transition-state theory on optB88-vdW//r2SCAN+rVV10 gives the reaction LaCp3 → La(C5H5)2* + C5H5* (LaCp3 = tris(cyclopentadienyl)lanthanum) on OH-terminated amorphous HfO$_{2}$ (6.7 OH nm⁻²) (1.19 nm² cell, gas at 10 Pa) (remark: r2SCAN+rVV10 missed its lab check on sticking probabilities; one patch of a glass that a learned potential made; the product can fall back, so it assumes a further step that takes 1 s; with estimated vibrations) a log10 of the net rate per site in s⁻¹ at 150 °C, ignoring competing reactions of -2.2, a log10 of the net rate per site in s⁻¹ at 250 °C, ignoring competing reactions of -2.0, a log10 of the net rate per site in s⁻¹ at 350 °C, ignoring competing reactions of -3.6 and a log10 of the net rate per site in s⁻¹ at 450 °C, ignoring competing reactions of -5.2.

transition-state theory on optB88-vdW//r2SCAN+rVV10 predicts that the reaction [C6H5N]H* + HfCp(OMe)3 → [C6H5N]Hf(C5H5)(OMe)2* + MeOH (HfCp(OMe)3 = (cyclopentadienyl)trimethoxohafnium) at a full inhibitor layer of aniline (bound by aniline → C6H6N* + ½ H2; 2.7 per nm²) on clean (110) facet of W (1.48 nm² cell, gas at 10 Pa) (remark: not checked against measurements; with estimated vibrations) has a log10 of the net rate per site in s⁻¹ at 150 °C, ignoring competing reactions of -6.3, a log10 of the net rate per site in s⁻¹ at 250 °C, ignoring competing reactions of -6.5 and a log10 of the net rate per site in s⁻¹ at 350 °C, ignoring competing reactions of -6.6.

transition-state theory on r2SCAN+rVV10 gives the reaction HfCp2Me2 → C12H15Hf* + H* (by C-H scission; HfCp2Me2 = bis(cyclopentadienyl)dimethylhafnium) at a full inhibitor layer of 3-hexyne (bound by hexyne → C6H9* + ½ H2; 3.2 per nm²), less one molecule per cell, on clean (0001) facet of Ru (1.57 nm² cell, gas at 10 Pa) (remark: not checked against measurements; assumes that the H is carried off; with estimated vibrations) a log10 of the net rate per site in s⁻¹ at 150 °C, ignoring competing reactions of -13.7, a log10 of the net rate per site in s⁻¹ at 250 °C, ignoring competing reactions of -11.7 and a log10 of the net rate per site in s⁻¹ at 350 °C, ignoring competing reactions of -10.4.

transition-state theory on r2SCAN+rVV10 gives the reaction Cl* + MoO2Cl2 → MoO2Cl3* (bound by one of its O in the place of that Cl) on Cu(100) with a c(2×2) Cl overlayer at half-monolayer coverage in fourfold hollows (1.01 nm² cell, gas at 10 Pa) (remark: this method missed its lab check on sticking probabilities; a higher saddle may lie on the way; the product can fall back, so it assumes a further step that takes 1 s; the product is barely a minimum; the saddle may be that of another motion; with estimated vibrations) a log10 of the net rate per site in s⁻¹ at 150 °C, ignoring competing reactions of -17.8, a log10 of the net rate per site in s⁻¹ at 250 °C, ignoring competing reactions of -16.8, a log10 of the net rate per site in s⁻¹ at 350 °C, ignoring competing reactions of -16.1 and a log10 of the net rate per site in s⁻¹ at 450 °C, ignoring competing reactions of -15.5.